{"formula": "Nb₃Sb", "sg": "Pm-3n", "xc": "r2SCAN meta-GGA", "second-largest principal plasma energy ħω_p as a fraction of the largest": 1, "planar-surface α_s [%]": 40, "luminous transmittance in daylight (10 nm film) [%]": 14, "negative of the ratio of the real to the imaginary part of the permittivity at 633 nm": 0.00, "reflectance at 633 nm [%]": 56, "reflectance difference between polarizations at 633 nm [points]": 0}
{"formula": "NaLiZnS2", "sg": "P3m1", "xc": "r²SCAN+rVV10", "cell volume per atom [Å3/atom]": 17.9}
{"formula": "SnIn₂Te", "sg": "I-42d", "xc": "r²SCAN+rVV10", "conduction-band density of states effective mass [mₑ]": 0.01, "density of states effective mass of holes m_dh [mₑ]": 1.08, "smallest vertical gap to the next band up among states near the conduction band edge [eV]": 1.32, "smallest principal value of the conduction-band effective mass tensor [mₑ]": 0.02, "maximum directional electron effective mass [mₑ]": 0.02, "magnitude of the exchange splitting of the conduction band edge [eV]": 0.00}
{"formula": "OsSrO₃", "sg": "Pnma", "xc": "r2SCAN meta-GGA", "incompressibility [GPa]": 200}
{"formula": "Ti₆Si₂B", "sg": "P-62m", "xc": "linear response in r²SCAN", "total EPC strength": 0.20}
{"formula": "YAsS", "sg": "Pnma", "xc": "r²SCAN+rVV10", "shear modulus [GPa]": 62, "Young's modulus (Y) [GPa]": 152}
{"formula": "Hf3Al2", "sg": "P42/mnm", "case": "(210) surface", "xc": "r2SCAN meta-GGA", "E_surf [J/m²]": 2.04}
{"formula": "InHf₂N", "sg": "P6₃/mmc", "xc": "r2SCAN meta-GGA", "Fermi velocity (RMS average) [10⁵ m/s]": 5.58, "Drude plasma frequency for E ∥ a [eV]": 4.23, "plasma energy along the b direction [eV]": 4.23, "c-axis plasma frequency [eV]": 3.75}
{"formula": "Ga₅As₃S₃", "sg": "Cm", "xc": "r²SCAN+rVV10", "ρ_calc [g/cm³]": 4.56, "formation energy with respect to competing phases [meV per atom]": 23, "cohesive energy [eV atom⁻¹]": 3.64}
{"formula": "ScCr(BO3)2", "sg": "R-3", "case": "(10-14) surface", "xc": "r2SCAN meta-GGA", "E_surf [J/m²]": 1.08}
{"formula": "InSe", "sg": "R3m", "xc": "HSE06+D3", "net magnetic moment μ [Bohr magnetons per atom]": 0.00}
{"formula": "Ga₃Ru₄V", "sg": "I4/mmm", "xc": "r2SCAN meta-GGA", "cell volume per atom [Å3/atom]": 13.4}